Computed values

| crystal | space group | case | functional | E<sub>vac</sub> − E<sub>CBM</sub> [eV] |
|---|---|---|---|---|
| potassium pentaselenide (K<sub>2</sub>Se<sub>5</sub>) | C2/m | (110)-oriented surface, film thickness 12.3 Å | HSE12s | 1.88 |